Computed values

[HISS] In4PAs2Sb(100) surface (I-42m), 9.2 Å thick layer (remark: doubtful: it includes the strain energy of another functional's geometry): surface energy σ = 1.13 J/m²
[r²SCAN] AuKO2(100) surface (Cmcm), 8.7 Å thick layer: surface energy σ = 0.23 J/m²